DFT results

With r²SCAN+rVV10, we obtain for bis(ethylcyclopentadienyl)ruthenium adsorbed on a full inhibitor layer of butanoic acid (bound by nPrCOOH → C4H7O2* + ½ H2; 5.6 per nm²), less one molecule per cell, on bare TiN(100) slab (supercell area of 1.78 nm²) (remark: not checked against measurements) a molecular adsorption energy (negative if bound) of -0.75 eV.
With r²SCAN+rVV10, we obtain for H2O adsorbed on a full inhibitor layer of butanoic acid (bound by nPrCOOH + OH* → C4H7O2* + H2O; 5.0 per nm²) on amorphous HfO2 with 6.7 OH/nm² (supercell area of 1.19 nm²) (remark: this method missed its lab check on layers' densities and losses; one patch of a glass that a learned potential made) a molecular adsorption energy (negative if bound) of -0.89 eV.
With transition-state theory on optB88-vdW//r²SCAN+rVV10, we obtain for the reaction Co(C5H5)* + H2 → CoH* + CpH on methylated amorphous SiO2 (a model of SiOCH), with 2.8 Si-CH3 and 1.4 OH per nm², carrying the product of O-H* + CoCp2 → O-Co(C5H5)* + CpH (lateral cell area 1.45 nm², under 10 Pa of gas) (remark: not checked against measurements; one patch of a glass that a learned potential made; the precursor's own reaction is doubtful; the slab may have a lower form) a Arrhenius activation energy of desorption of the gaseous product (250 °C) of 2.01 eV and a log10 of the rate constant of desorption of the gaseous product in s⁻¹ (250 °C) of -1.1.
Calculations on the reaction [C2H5S]* + Ru(tmm)(CO)3 → [C2H5S]Ru(tmm)(CO)2* + CO (Ru(tmm)(CO)3 = tricarbonyl(trimethylenemethane)ruthenium) at a full inhibitor layer of diethyl sulfide (bound by Et2S → C2H5S* + C2H5*; 2.5 per nm²) on bare ruthenium(0001) (lateral cell area 1.57 nm², under 10 Pa of gas) with transition-state theory on rev-vdW-DF2//r²SCAN+rVV10 (remark: not checked against measurements; an unconfirmed saddle; the product can fall back, so it assumes a further step that takes 1 s; the separated products may be too high; with estimated vibrations) yield a log10 of the net rate per site in s⁻¹, ignoring competing reactions (150 °C) of -11.4, a log10 of the net rate per site in s⁻¹, ignoring competing reactions (250 °C) of -11.6 and a log10 of the net rate per site in s⁻¹, ignoring competing reactions (350 °C) of -10.0.
With transition-state theory on optB88-vdW//r²SCAN+rVV10, we obtain for bis(ethylcyclopentadienyl)ruthenium adsorbed on a full inhibitor layer of 3-hexyne (bound by hexyne + H* → C6H11*; 2.8 per nm²), less one molecule per cell, on wurtzite CoO(0001) with 5.7 bridging OH per nm² (a model of cobalt's native oxide) (1.40 nm² cell) (remark: not checked against measurements; this method nearly closes the oxide's gap; with estimated vibrations) a Arrhenius activation energy of molecular desorption (250 °C) of 1.05 eV, a log10 of the rate constant of molecular desorption in s⁻¹ (150 °C) of 5.7, a log10 of the rate constant of molecular desorption in s⁻¹ (250 °C) of 8.1 and a log10 of the rate constant of molecular desorption in s⁻¹ (350 °C) of 9.7.
Calculations on the reaction N-H* + Ru(EtCp)2 → N-Ru(EtCp)* + EtCpH (Ru(EtCp)2 = bis(ethylcyclopentadienyl)ruthenium) at a full inhibitor layer of 1,2-ethanedithiol (bound by ethanedithiol + NH2* → C2H5S2* + NH3; 3.4 per nm²) on a-Si3N4 with an areal density of 4.3 per nm² for NH2 and 4.3 per nm² for NH (lateral cell area 1.16 nm², under 10 Pa of gas) with transition-state theory on optB88-vdW//r²SCAN+rVV10 (remark: not checked against measurements; an unconfirmed saddle; crowded by its periodic images; its edge-sharing tetrahedra may be unusually reactive; one patch of a glass that a learned potential made; the reference layer relaxed to a lower form; the separated products may be too high; the slab has a lower form; with estimated vibrations) yield a log10 of the net rate per site in s⁻¹, ignoring competing reactions (150 °C) of -27.2, a log10 of the net rate per site in s⁻¹, ignoring competing reactions (250 °C) of -22.3 and a log10 of the net rate per site in s⁻¹, ignoring competing reactions (350 °C) of -18.9.
Calculations on the reaction Mo(C6H6)2 → Mo(C6H6)* + C6H6* on bare copper(111) (supercell area of 0.88 nm²) with rev-vdW-DF2//r²SCAN+rVV10 (remark: r2SCAN+rVV10 missed its lab check on barriers; a lower path may exist; a structure isn't fully relaxed; crowded by its periodic images) yield a transition-state energy (relative to the separated reactants) of 0.92 eV.
Calculations on the reaction Mo(cht)(CO)2* + H2 → Mo(cht)(CO)(H2)* + CO on amorphous MoO3 with 4.1 OH per nm² (a model of molybdenum's native oxide), carrying the product of Mo(cht)(CO)3 → Mo(cht)(CO)2* + CO (supercell area of 1.46 nm²) with r²SCAN+rVV10 (remark: not checked against measurements; from a constrained structure, not a true saddle; one patch of a glass that a learned potential made; the precursor's own reaction is doubtful) yield a transition-state energy (relative to the separated reactants) of 0.55 eV.